Simulation summary

hybrid DFT (HSE06) gives Tl2BaO2 [R-3m] a theoretical smallest direct gap of 2.58 eV.
HSEsol predicts that BaAg2O2 [I4_1/amd] has a theoretical smallest direct gap of 3.10 eV and a ρ_calc of 7.12 g/cm^3.
hybrid DFT (HSE06) predicts that Mg2BPN4 [Pmn21] has a theoretical smallest direct gap of 4.73 eV, a ρ_calc of 3.27 g/cm^3 and a signed distance to the hull of all other phases (positive above) of 247 meV/atom.
hybrid DFT (HSE06) predicts that ordered Mg0.25Cd0.75S [P-43m] has a theoretical smallest direct gap of 2.65 eV, a ρ_calc of 4.11 g/cm^3 and a signed distance to the hull of all other phases (positive above) of 9 meV/atom.
hybrid DFT (HSE06) gives Ruddlesden-Popper Ba2ZrO4 [I4/mmm] a theoretical smallest direct gap of 4.79 eV.
hybrid DFT (HSE06) predicts that Mg4ZnSe5 [Cmc21] has a theoretical smallest direct gap of 3.43 eV.
hybrid DFT (HSE06) gives ordered In0.75Al0.25Sb [P-43m] a theoretical smallest direct gap of 0.78 eV, a theoretical fundamental gap including spin–orbit effects of 0.53 eV, a ρ_calc of 5.32 g/cm^3 and a signed distance to the hull of all other phases (positive above) of 9 meV/atom.
hybrid DFT (HSE06) predicts that pyrochlore Lu2Ti2O7 [Fd-3m] has a theoretical smallest direct gap of 4.36 eV and a theoretical fundamental gap including spin–orbit effects of 4.32 eV.
hybrid DFT (HSE06) predicts that Y2O2Te [I4/mmm] has a theoretical smallest direct gap of 3.04 eV, a theoretical fundamental gap including spin–orbit effects of 1.62 eV, a ρ_calc of 5.87 g/cm^3 and a signed distance to the hull of all other phases (positive above) of -102 meV/atom.
hybrid DFT (HSE06) gives ordered MgSiAs0.5P1.5 [C2] a theoretical smallest direct gap of 1.92 eV.
r2SCANh gives Magnéli phase V5O9 a theoretical smallest direct gap of 0.96 eV, a ρ_calc of 4.70 g/cm^3 and a signed distance to the hull of all other phases (positive above) of -3 meV/atom. When V5O9 (P-1) is measured, the band gap is 0.2 eV.
hybrid DFT (HSE06) gives Cu2BeSnS4 [I-42m] a theoretical smallest direct gap of 1.29 eV, a ρ_calc of 4.30 g/cm^3 and a signed distance to the hull of all other phases (positive above) of 8 meV/atom.
hybrid DFT (HSE06) predicts that sphalerite ZnSe has a theoretical smallest direct gap of 2.33 eV, a ρ_calc of 5.17 g/cm^3 and a signed distance to the hull of all other phases (positive above) of -540 meV/atom. In the lab, it shows a band gap of 2.7 eV (zincblende, 298 K) and a density of 5.261 g/cm³ (zincblende).
hybrid DFT (HSE06) gives LiBeP [P4/nmm] a theoretical smallest direct gap of 2.23 eV.
hybrid DFT (HSE06) predicts that Ag2HgSnSeS3 [Cm] has a theoretical smallest direct gap of 0.78 eV.
hybrid DFT (HSE06) gives ordered Sn0.25Si0.75O2 [P3_221] a theoretical smallest direct gap of 5.66 eV, a ρ_calc of 3.21 g/cm^3 and a signed distance to the hull of all other phases (positive above) of 103 meV/atom.